First-principles data

Formula	Space group	Theory	Result
Mg-In-Ga compound MgInGa₂	P4/mmm	r2SCAN	EFG tensor eigenvalue Vzz for Mg -0.03 ×10²¹ V/m²; EFG tensor eigenvalue Vzz for In 2.97 ×10²¹ V/m²; ηQ(In) 0.00; magnitude of e²qQ/h at the In site 55.5 MHz; highest ν_NQR(In) 9.25 MHz; EFG tensor eigenvalue Vzz for Ga 2.47 ×10²¹ V/m²
Rb4KCd3F12	Im-3m	r2SCAN	EFG tensor eigenvalue Vzz for Rb 0.61 ×10²¹ V/m²; ηQ(Rb) 0.00; magnitude of e²qQ/h at the Rb site 1.98 MHz; highest ν_NQR(Rb) 0.990 MHz; EFG tensor eigenvalue Vzz for K 0.00 ×10²¹ V/m²; EFG tensor eigenvalue Vzz for Cd -7.27 ×10²¹ V/m²
AsF₅Rb₂	Cmcm	r2SCAN	EFG tensor eigenvalue Vzz for As -18.8 ×10²¹ V/m²; ηQ(As) 0.05; magnitude of e²qQ/h at the As site 141 MHz; highest ν_NQR(As) 70.8 MHz
barium lanthanum tantalum oxide Ba₄LaTa₁₀O₃₀	Imm2	r2SCAN	EFG tensor eigenvalue Vzz for La 14.8 ×10²¹ V/m²; ηQ(La) 0.10; magnitude of e²qQ/h at the La site 73.8 MHz; highest ν_NQR(La) 15.8 MHz
barium nickel rhodium silicide Ba₂NiRhSi₂	P4̄m2	r2SCAN+rVV10	EFG tensor eigenvalue Vzz for Ba -10.8 ×10²¹ V/m²; ηQ(Ba) 0.01; magnitude of e²qQ/h at the Ba site 61.4 MHz; highest ν_NQR(Ba) 30.7 MHz; EFG tensor eigenvalue Vzz for Ni -1.22 ×10²¹ V/m²; ηQ(Ni) 0.00
Br₅Cl₂K₃Mn₂	I4/mmm	r2SCAN+U+rVV10	EFG tensor eigenvalue Vzz for Mn -2.07 ×10²¹ V/m²; ηQ(Mn) 0.00; magnitude of e²qQ/h at the Mn site 16.5 MHz; highest ν_NQR(Mn) 4.94 MHz; EFG tensor eigenvalue Vzz for Cl 6.12 ×10²¹ V/m²; ηQ(Cl) 0.00
Eu-Pd-Pt compound EuPdPt	Imma	r2SCAN	EFG tensor eigenvalue Vzz for Eu 1.02 ×10²¹ V/m²; ηQ(Eu) 0.76; magnitude of e²qQ/h at the Eu site 22.3 MHz; highest ν_NQR(Eu) 6.13 MHz; EFG tensor eigenvalue Vzz for Pd -12.0 ×10²¹ V/m²; ηQ(Pd) 0.07
Ba2CuUO6	I4/mmm	r2SCAN+U	EFG tensor eigenvalue Vzz for Ba -0.173 ×10²¹ V/m²; ηQ(Ba) 0.00; magnitude of e²qQ/h at the Ba site 0.986 MHz; highest ν_NQR(Ba) 0.493 MHz; EFG tensor eigenvalue Vzz for Cu -16.8 ×10²¹ V/m²; ηQ(Cu) 0.00
K₂OS₃U	Immm	r2SCAN+rVV10	EFG tensor eigenvalue Vzz for O -2.07 ×10²¹ V/m²; ηQ(O) 0.84; magnitude of e²qQ/h at the O site 1.28 MHz; highest ν_NQR(O) 0.348 MHz
strontium palladium bismuth antimonide Sr₄PdBi₂Sb₂	C2/m	r2SCAN+rVV10	EFG tensor eigenvalue Vzz for Sb 14.3 ×10²¹ V/m²; ηQ(Sb) 0.32; magnitude of e²qQ/h at the Sb site 188 MHz; highest ν_NQR(Sb) 55.3 MHz
zinc chromium oxide Zn₂Cr₃O₈	P6₃mc	r2SCAN+U	EFG tensor eigenvalue Vzz for Cr -6.69 ×10²¹ V/m²; ηQ(Cr) 0.25; magnitude of e²qQ/h at the Cr site 24.3 MHz; highest ν_NQR(Cr) 12.3 MHz
La5Ni2Sn	I4/mcm	r2SCAN	EFG tensor eigenvalue Vzz for Ni -4.04 ×10²¹ V/m²; ηQ(Ni) 0.15; magnitude of e²qQ/h at the Ni site 15.8 MHz; highest ν_NQR(Ni) 7.94 MHz; EFG tensor eigenvalue Vzz for Sn -4.21 ×10²¹ V/m²; ηQ(Sn) 0.00
V-Ga compound V₂Ga	Cmcm	r2SCAN	EFG tensor eigenvalue Vzz for Ga -6.90 ×10²¹ V/m²; ηQ(Ga) 0.21; magnitude of e²qQ/h at the Ga site 28.5 MHz; highest ν_NQR(Ga) 14.4 MHz
GeS₄Yb₂	P2₁/m	r2SCAN	EFG tensor eigenvalue Vzz for Ge 1.57 ×10²¹ V/m²; ηQ(Ge) 0.73; magnitude of e²qQ/h at the Ge site 7.42 MHz; highest ν_NQR(Ge) 1.18 MHz
La2Cd2AsPO2	P4mm	r2SCAN	EFG tensor eigenvalue Vzz for P 1.00 ×10²¹ V/m²; ηQ(P) 0.00; EFG tensor eigenvalue Vzz for O 0.105 ×10²¹ V/m²; ηQ(O) 0.88; magnitude of e²qQ/h at the O site 0.065 MHz; highest ν_NQR(O) 0.017 MHz
UAs	R-3m	r2SCAN	EFG tensor eigenvalue Vzz for As -1.70 ×10²¹ V/m²; ηQ(As) 0.00; magnitude of e²qQ/h at the As site 12.8 MHz; highest ν_NQR(As) 6.39 MHz
V-Cr-Mn compound V₃Cr₄Mn	P4/mmm	r2SCAN	EFG tensor eigenvalue Vzz for Mn -2.30 ×10²¹ V/m²; ηQ(Mn) 0.00; magnitude of e²qQ/h at the Mn site 18.4 MHz; highest ν_NQR(Mn) 5.52 MHz
scandium zirconium tantalum carbide ScZrTa₂C₄	I4/mmm	r2SCAN	EFG tensor eigenvalue Vzz for Sc 0.22 ×10²¹ V/m²; ηQ(Sc) 0.00; magnitude of e²qQ/h at the Sc site 1.17 MHz; highest ν_NQR(Sc) 0.251 MHz; EFG tensor eigenvalue Vzz for Zr 0.32 ×10²¹ V/m²; ηQ(Zr) 0.00
SeSn₃Te₃	P2₁/m	r2SCAN+rVV10	EFG tensor eigenvalue Vzz for Se 1.33 ×10²¹ V/m²; ηQ(Se) 0.01
Zr-Nb-Rh compound Zr₆NbRh₅	Immm	r2SCAN	EFG tensor eigenvalue Vzz for Nb 0.49 ×10²¹ V/m²; ηQ(Nb) 0.14; magnitude of e²qQ/h at the Nb site 3.77 MHz; highest ν_NQR(Nb) 0.628 MHz
magnesium cobalt vanadium oxide MgCo₂V₂O₈	Pm	r2SCAN+U	EFG tensor eigenvalue Vzz for Mg -2.52 ×10²¹ V/m²; ηQ(Mg) 0.71; magnitude of e²qQ/h at the Mg site 12.1 MHz; highest ν_NQR(Mg) 3.36 MHz; EFG tensor eigenvalue Vzz for Co 9.18 ×10²¹ V/m²; ηQ(Co) 0.25
tantalum zinc carbide Ta₃Zn₃C	Fd3̄m	r2SCAN	EFG tensor eigenvalue Vzz for Ta -36.9 ×10²¹ V/m²; ηQ(Ta) 0.07; magnitude of e²qQ/h at the Ta site 2831 MHz; highest ν_NQR(Ta) 606 MHz; EFG tensor eigenvalue Vzz for C -0.23 ×10²¹ V/m²; ηQ(C) 0.00
Mo-Ru-Al compound MoRu₄Al₃	P4/mmm	r2SCAN	EFG tensor eigenvalue Vzz for Mo -0.40 ×10²¹ V/m²; ηQ(Mo) 0.00; magnitude of e²qQ/h at the Mo site 0.215 MHz; highest ν_NQR(Mo) 0.065 MHz; EFG tensor eigenvalue Vzz for Ru 2.65 ×10²¹ V/m²; ηQ(Ru) 0.06
rubidium copper nickel oxide Rb₂CuNiO₄	Fdd2	r2SCAN+U	EFG tensor eigenvalue Vzz for Cu -7.82 ×10²¹ V/m²; ηQ(Cu) 0.39; magnitude of e²qQ/h at the Cu site 41.6 MHz; highest ν_NQR(Cu) 21.3 MHz; EFG tensor eigenvalue Vzz for Ni -13.9 ×10²¹ V/m²; ηQ(Ni) 0.57